DFT results

Crystal; Symmetry; System; Functional; Mean atomic volume [Å³/atom]
titanium vanadium carbide (Ti2VC3); Immm, orthorhombic; -; GFN1-xTB (tight binding); 9.2
PtPdNi2Ge4; Pm; -1% uniaxial strain along [001]; MACE-MPA-0 (machine-learned potential); 15.2
WMoSe3Te; P3m1, trigonal; -; rev-vdW-DF2; 21.7
Cd7ZnS4Te4; R3m, rhombohedral; +2% uniaxial deformation along [0001]; DFT-PBE; 29.8